First-principles data

## LiFePO4 [Pnma]
r²SCANh results
E_f: -2.32 eV/atom
experiment: formation enthalpy = -1616 kJ/mol (triphylite, 298 K)

## B1 NaF, with r2SCAN cell and atomic positions
RPA results
E_f: -2.96 eV/atom
experiment: formation enthalpy = -136 kcal/mol, or -2.95 eV/atom (rock salt)